First-principles data

Compound; Case; Functional; Remark; Result
CH3CHC(O)CHCHCHCH/Rh(111) adsorption system; -; rev-vdW-DF2; -; "net adsorbate charge (Bader partitioning of the electron density) -0.66 e; work function change upon adsorption at one adsorbate per 1.01 nm² -0.88 eV; highest harmonic vibrational frequency of the adsorbate 3036 cm⁻¹"
Mo(NtBu)2(NMe2)2 adsorbed on amorphous SiO2 with 4.1 F per nm²; coverage 0.69 per nm², intact; r²SCAN+rVV10; "one small patch, and a learned potential made the glass; the surface is metastable, as it has a lower form"; "Bader net charge on the adsorbed molecule or its fragments 0.12 e; vacuum-level change caused by the adsorbate -1.28 eV"